Simulation summary

the reaction SiH2I2* → SiH2I* + I* on Si/Ti-terminated C54-TiSi2(131) (axes a < b < c) by harmonic transition-state theory on r2SCAN+rVV10//rev-vdW-DF2 (remark: the same calculation in rev-vdW-DF2 missed its lab check on barriers; it probably has a faster way to split) -> log10(k_rev/s⁻¹) at 300 °C, per site at unit coverages 1.9, log10 of the reaction probability per incident gas molecule at 300 °C 0.0
*Mo(CH2CHCCH2) → *Mo + *CH2CHCCH2 on Mo(110) by harmonic transition-state theory on optB88-vdW//rev-vdW-DF2 (remark: the same calculation in rev-vdW-DF2 missed its lab check on barriers) -> log10(k_rev/s⁻¹) at 300 °C, per site at unit coverages 7.0
elementary step SiFCH3* + * → CH3* + SiF* on tetragonal MoSi2(112) with Si termination by harmonic transition-state theory on r2SCAN+rVV10//rev-vdW-DF2 (remark: the same calculation in rev-vdW-DF2 missed its lab check on barriers; the surface itself rearranges) -> log10(k_rev/s⁻¹) at 300 °C, per site at unit coverages 1.2
RuI2* → RuI* + I* on Ru(0001) by harmonic transition-state theory on RPBE//rev-vdW-DF2 (remark: a pose with a barely broken bond is lower) -> log10(k_rev/s⁻¹) at 300 °C, per site at unit coverages 10.9